Simulation summary

At the DFT-HSE06 level, substitutional N at the O site in amorphous In2O3 (EF = EC, relative to ½N2 and ½O2, O site with In neighbors at 2.12, 2.12, 2.18 and 2.25 Å in the pristine host) (remark: a learned potential made the glass; not checked against measurements, and a related check on crystals missed; one site in one model) shows a formation energy of the defect in the +1 charge state of 5.35 eV and a formation energy of the defect in the -1 charge state of 4.07 eV.

According to DFT-r2SCAN, polar orthorhombic (Pca21) HfO2 with Ce on 6.25% of the cation sites ((001) film at +2% biaxial strain, one quasi-random Hf30Ce2O64 cell, lowest unconstrained path found for polarization reversal in 32 formula units) (remark: not checked against measurements; the path passes a structure below both polar states; its saddle is one of uniform reversal) has a ΔEsw (switching barrier) of 10.6 meV per formula unit.

According to DFT (LDA), 4-layer WS2 with AbA BcB AbA BcB stacking (stacking written from the bottom layer up, anion sites capitalized, field-effect doping with two symmetric gates, 300 K electronic temperature, no relaxation upon doping) (remark: not checked against measurements) has a share of the conduction electrons in layer 3 from the bottom at n2D = 1×10¹³ cm⁻² of 0.38, a share of the conduction electrons in layer 4 from the bottom at n2D = 1×10¹³ cm⁻² of 0.15, a share of the conduction electrons in layer 1 from the bottom at n2D = 3×10¹³ cm⁻² of 0.25, a share of the conduction electrons in layer 2 from the bottom at n2D = 3×10¹³ cm⁻² of 0.24, a share of the conduction electrons in layer 3 from the bottom at n2D = 3×10¹³ cm⁻² of 0.33 and a share of the conduction electrons in layer 4 from the bottom at n2D = 3×10¹³ cm⁻² of 0.18.

According to transition-state theory on ωB97M-V//r2SCAN+rVV10, the reaction O-H* + RuO4 → O-RuO3(OH)* on (101) face of α-cristobalite (SiO2) bearing 4.9 single silanol groups per square nanometer (1.63 nm² supercell, gas pressure 10 Pa) (remark: r2SCAN+rVV10 missed its lab check on sticking probabilities; its electronic state is in doubt) has a common logarithm of the rate coefficient for the reverse process (per second) at 250 °C of 9.9.

According to HSE06 (relaxed in HSE06), interstitial O in amorphous In-Ga-Zn oxide (In:Ga:Zn = 2:1:3) (at a site where it rests at charge 0 as a peroxide ion, with O bonded to Zn at 2.14 Å, In at 2.27 Å, In at 2.34 Å, and O bonded to Zn at 2.06 Å, Zn at 2.07 Å, Ga at 2.23 Å) (remark: a learned potential made the glass; not checked against measurements, and a related check on crystals missed; one site in one model; includes a lasting rearrangement of the glass) has an effective correlation energy U_eff of -1.04 eV.

At the DD-PBE0 on r2SCAN geometries level, an Rh atom inserted into amorphous Si3N4 (ensemble mean over amorphous models, lowest-energy site in each) (remark: not checked against measurements; a learned potential made the glass; the guest binds to a flaw of the glass in some cells) shows a double donor level (2+/+) above Ev of 0.99 eV, a donor level (+/0) above Ev of 2.28 eV and an acceptor level (0/−) above Ev of 2.47 eV.

At the PBEsol at r2SCAN's lattice level, In_Hf–N_O in monoclinic hafnia (charge +3, at a 3-fold site of O, C1 symmetry, local vibrational mode: the highest of 2) (remark: its lab check passed, but had no case like this) shows a harmonic vibrational frequency of 1100 cm⁻¹.

According to r2SCAN+rVV10, H2S on an otherwise clean Ni(111) surface (molecular adsorption, coverage 1.20 nm⁻²) (remark: at best metastable, as a reacted form is lower in r2SCAN+rVV10) has a net Bader charge of the adsorbate of -0.04 e, a change in surface work function due to the adsorbate of -0.90 eV and an absolute value of the Hirshfeld magnetic moment on the adsorbate of 0.03 μB.

At the rev-vdW-DF2 level, a 3-layer stack of InSe in AbbA BccB AbbA stacking (stacking read from the bottom up, capitals denote anions, perpendicular displacement field D/ε0, positive from bottom to top, ions clamped) (remark: not checked against measurements) shows a calculated Eg at -2 V/nm of 0.664 eV, a calculated Eg at -1 V/nm of 0.701 eV, a calculated Eg at -0.4 V/nm of 0.712 eV, a calculated Eg at 0 V/nm of 0.714 eV, a calculated Eg at 0.4 V/nm of 0.712 eV and a calculated Eg at 1 V/nm of 0.701 eV.

According to DFT-HSE06, V_O + Se near the interface of a-SiO2 on a-InGaZnO4 (model 2) (1.2 Å into the a-InGaZnO4 from interface 1) (remark: one site in one model; the glass itself may hold the carrier; its depth differs with its charge; this method missed its lab check) has a (+2/0) charge transition level above the VBM of amorphous InGaZnO4 of 1.67 eV.

According to ωB97M-V//ωB97X-D3(BJ), gaseous Rh(C2H4)2 (name: bis(ethylene)rhodium) (remark: not checked against measurements; a ground state's spin is unsure) has an adiabatic ionization potential of 6.96 eV.

At the optB88-vdW//rev-vdW-DF2 level, Ti3P-type Nb3Si (remark: not checked against measurements) shows a harmonic-level free energy change on formation from the elements at 200 °C of -0.358 eV per atom, a harmonic-level free energy change on formation from the elements at 300 °C of -0.353 eV per atom and a harmonic-level free energy change on formation from the elements at 400 °C of -0.348 eV per atom.

According to r2SCAN + a Boltzmann size-effect model, orthorhombic RuSb (space group Pnma, No. 62) (single-crystalline, (011) top surface, I ∥ [100], specularity parameter p = 0 at all surfaces) (remark: not checked against measurements; its bulk resistivity comes from a calculation that missed its lab check) has a square-wire resistivity at 295 K and 5 nm linewidth of 138 uOhm cm, a square-wire resistivity at 295 K and 10 nm linewidth of 117 uOhm cm and a square-wire resistivity at 295 K and 20 nm linewidth of 106 uOhm cm.

According to ωB97M-V//ωB97X-D3(BJ), the gas-phase dissociation Hf(CF3)(OMe)3⁺ (rearranged) → Hf(OMe)3⁺ + CF3 (remark: not checked against measurements) has a dissociation energy at 0 K of 0.85 eV.

At the rev-vdW-DF2 level, Ru_4 supported on CH3-passivated Si(111), every top-layer Si atom capped by a single CH3 (lowest-energy geometry found, no chemical reaction with the support) (remark: the same calculation in r2SCAN+rVV10 missed its lab check; a much lower form may have been missed; rests on an intact structure that is metastable against reacting with the surface) shows a fragmentation energy into adsorbed clusters of 2 and 2 atoms of 5.22 eV.

According to DFT-r2SCAN, Mo substituting for Ru at the Σ3 (112)[1-10] symmetric tilt grain boundary in CsCl-type RuAl (substituting on the most compressed Ru site, one solute atom per 0.87 nm²) (remark: not checked against measurements; the host has moments that may be an artifact) has a bulk-to-segregation-site energy difference for the solute, substitutional in bulk RuAl as reference (negative = exothermic segregation) of -0.10 eV.

At the DFT-HSE06 level, the Sb_N defect in gallium nitride (total magnetization (μB): 1 for q = +3, 2 for q = +2) (remark: the spin is unsure; a lower electronic state was found; one vibration describes it poorly; such values missed their lab check) shows a Huang–Rhys factor in charge state +3, starting from the geometry of charge state +2 of 22, an effective vibrational energy ħΩ of the charge +3 state along the +3/+2 configuration coordinate of 27 meV, a Huang–Rhys factor in charge state +2, starting from the geometry of charge state +3 of 62, an effective vibrational energy ħΩ of the charge +2 state along the +3/+2 configuration coordinate of 30 meV and an emission linewidth at 0 K for electron capture by the +3 charge state of 0.41 eV.

At the transition-state theory on optB88-vdW//r2SCAN+rVV10 level, the reaction O-H* + HfCpCl3 → O-Hf(C5H5)Cl2* + HCl (HfCpCl3 = trichloro(cyclopentadienyl)hafnium) on O-terminated TiN(111) with 1 ML O on the sites of the next N layer and H on 1/3 of the O atoms (0.93 nm² supercell, gas pressure 10 Pa) (remark: r2SCAN+rVV10 missed its lab check on sticking probabilities; a lower path may exist; other bonds change too) shows an Ea(from adsorbed state, 250 °C) in the Arrhenius rate law of 0.68 eV, a log10 of the forward rate constant from the adsorbed state (s⁻¹) at 250 °C of 5.2, a common logarithm of the rate coefficient for the reverse process (per second) at 250 °C of 2.1 and a log10 of the reactive sticking probability at 250 °C of -3.9.

According to harmonic transition-state theory on RPBE//rev-vdW-DF2, scission of surface-bound SiHCH2CHCH2 into surface-bound CH2CHCH2 and SiH on the Ni/Si termination of NiSi(111) (remark: the surface itself rearranges) has a 200 °C forward rate constant, log10(k/s⁻¹) of 4.8, a 300 °C forward rate constant, log10(k/s⁻¹) of 6.5 and a 400 °C forward rate constant, log10(k/s⁻¹) of 7.6.

At the HSE06 on r2SCAN geometries level, an O vacancy (charge +1; the missing O was bonded to 2 Ga and 2 Zn; nearest metals Ga at 1.9 Å, Zn at 2.4 Å, Zn at 2.4 Å, Ga at 2.7 Å and Ga at 3.5 Å) in non-crystalline In–Ga–Zn oxide with [In]:[Ga]:[Zn] = 1:3:6 (remark: not checked against measurements; a learned potential made the glass; this form is never the stable one in HSE06) shows an overall ESR hyperfine broadening from In, Ga and H nuclei (standard deviation σ) of 101.4 mT, a standard deviation of the full EPR spectrum due to In, Ga and H hyperfine splittings excluding the largest-contributing nucleus of 2.5 mT and a participation ratio P of the spin distribution (~150-atom cell, whole cell = 1) of 0.030.

At the HSE06 (partly with r2SCAN force constants) + T-matrix and Boltzmann transport level, the Sb_Zn defect in rhombohedral indium gallium zinc oxide (space group R3m, No. 160) (ordered host, defect charge +1, defect density 1E20/cm³, carrier scattering of phonons omitted, direction-averaged) (remark: the same calculation in r2SCAN missed its lab check on dopants that give free carriers; the defect's scattering is probably a little low; the real, disordered material conducts heat much less well) shows a κ_lat at 300 K with the defect modeled as a pure force-constant perturbation of 13.1 W/mK.

According to r2SCAN+rVV10, a free-standing (011) slab of polar orthorhombic (Pca21) ZrO2 with 8 cation layers (c-axis polarization, 1 NH3 added to each side of the slab, in-plane cell area 38 Å²) (remark: not checked against measurements; it may have no barrier to the lower form; only metastable) has a separation of cation layers 1 and 2 (layer 1 at the face with positive polarization charge) of 1.452 angstrom, a separation of cation layers 2 and 3 (layer 1 at the face with positive polarization charge) of 1.996 angstrom, a separation of cation layers 3 and 4 (layer 1 at the face with positive polarization charge) of 1.725 angstrom, a separation of cation layers 4 and 5 (layer 1 at the face with positive polarization charge) of 1.901 angstrom, a separation of cation layers 5 and 6 (layer 1 at the face with positive polarization charge) of 1.697 angstrom and a separation of cation layers 6 and 7 (layer 1 at the face with positive polarization charge) of 1.934 angstrom.

According to scalar-relativistic LDA, an isolated pair of neutral Ba and W atoms (lowest electronic state found, head-on collision, by centre-of-mass energy) (remark: not checked against measurements; lacks spin-orbit coupling, which matters here) has a turning-point distance for a collision energy of 1 eV of 1.980 angstrom, a turning-point distance for a collision energy of 3 eV of 1.893 angstrom, a turning-point distance for a collision energy of 10 eV of 1.729 angstrom, a turning-point distance for a collision energy of 30 eV of 1.526 angstrom and a turning-point distance for a collision energy of 100 eV of 1.258 angstrom.

According to HSE06 on r2SCAN geometries, an O atom (bonded to 1 In and 3 Zn; 3.68 Å from the defect) at interstitial H (charge -1; as a hydroxyl; nearest metals Zn at 2.0 Å, In at 2.4 Å, In at 2.7 Å, In at 2.7 Å and In at 3.0 Å) in amorphous InZnO_x (In/Zn = 1/1) (remark: such values missed their lab check; a learned potential made the glass; metals trap two of the electrons, and in HSE06 such forms are almost never as stable as charge +1) has a C_Q (e²qQ/h) of ¹⁷O of 2.40 MHz.

According to transition-state theory on RPBE with r2SCAN+rVV10's prefactor, a lone Ru adatom on the Sb-alloyed W(110) surface, with Sb in 25% of top-layer sites (remark: not checked against measurements; the adatom is metastable, as it's lower once it enters or rearranges the surface; the adatom is partly embedded, or the surface buckles under it; the added element's arrangement is assumed) has a hopping rate per path in the easiest direction at 25 °C of 1.2e-08 s⁻¹, a hopping rate per path in the easiest direction at 100 °C of 0.00014 s⁻¹, a hopping rate per path in the easiest direction at 250 °C of 6.2 s⁻¹ and a hopping rate per path in the easiest direction at 400 °C of 2300 s⁻¹.

At the LC-ωPBE-D3(BJ)/SMD//B3LYP-D4 level, the aqueous oxidation of the Si-H bond of Si(BH3⁻)(SiH3)(OH)-H (a cluster model of silicon with boron) by peracetic acid (one-step oxidation pathway at c_etchant = 1 M, model with 3 additional explicit H₂O) (remark: this method missed its lab check) shows a relative Gibbs energy of the pre-reactive complex (25 °C, separated reactants as zero) of 20.0 kJ/mol, a Gibbs free energy of the transition state (Si–O and H–O formation, Si–H and O–O cleavage) relative to the separated reactants at 25 °C of 125.8 kJ/mol and a relative Gibbs energy of the post-reaction complex (25 °C, separated reactants as zero) of -427.6 kJ/mol.

According to ωB97M(2)//PBE0-D3(BJ), the gas-phase reaction AlH2(iPr) → AlH + C3H8 (remark: not checked against measurements) has a single-step enthalpy barrier at 298 K of 242.0 kJ/mol.

According to rev-vdW-DF2, *MoO(C2H5)F3 → *MoO(C2H4)F3 + *H over Mo(110) has a C–H distance in the transition state, breaking bond of 1.45 angstrom, an imaginary frequency of the transition state (magnitude, rigid slab) of 712 cm⁻¹, a net Bader charge of the adsorbate at the transition state of -2.05 e and a zero-point vibrational energy correction to the forward reaction barrier of -0.11 eV.

According to ωB97M-V without VV10//ωB97X-D3(BJ), gaseous Pt(OH) (name: hydroxoplatinum) has a μ_tot of 2.37 D.

At the rev-vdW-DF2 level, the reaction Ru(cymene)(chd)* → Ru(cyclo[C(CH(CH3)2)CHCHC(CH2)CHCH])(chd)* + H* on Ru(0001) (chd: 1,3-cyclohexadiene, cymene: p-cymene) (remark: this method puts whole depositions too far uphill) shows an energy of reaction with all species adsorbed separately of -2.82 eV.

According to DFT-HSE06, F on O's site in amorphous Ga-Zn oxide (Ga:Zn = 2:1) (at an O site originally bonded to Ga at 1.89 Å, Ga at 1.93 Å, Ga at 1.96 Å, Fermi level at the conduction band minimum, against ½F2 and ½O2) (remark: a learned potential made the glass; not checked against measurements; one site in one model; includes a lasting rearrangement of the glass) has a formation energy of the defect in the -1 charge state of -0.48 eV.

According to transition-state theory on r2SCAN+rVV10, a single Ag adatom at a B step (with a triangular microfacet) of Ag(111) (remark: this method missed its lab check on barriers) has a Γ_hop per path for step descent at 25 °C of 340000 s⁻¹, a Γ_hop per path for step descent at 100 °C of 7.3e+06 s⁻¹, a Γ_hop per path for step descent at 250 °C of 2.4e+08 s⁻¹ and a Γ_hop per path for step descent at 400 °C of 1.6e+09 s⁻¹.